Simulation summary

According to LDA, cubic S1 Sn1 (space group Fm-3m) (cell parameters taken from PbS) has a computed smallest direct gap of 0.507 eV. When unstrained S1 Sn1 (orthorhombic, Pnma) is measured, the smallest direct gap is 1.3 eV (bulk).
At the GW (G0W0 from PBE) level, zinc-blende ZnS (space group F-43m) (-0.8% uniaxial strain along [110]) shows a computed smallest direct gap of 3.095 eV. Experiment gives ZnS (sphalerite, F-43m) a band gap of 3.8 eV (p-type).
According to PBE, tetragonal Hf1 O8 Zr3 (space group P-4m2) (-1.5% (110) biaxial strain) has a computed smallest direct gap of 4.118 eV.
At the LAK level, rhombohedral O6 Pb2 Sn1 Ti1 (space group R3m) shows a computed smallest direct gap of 3.276 eV.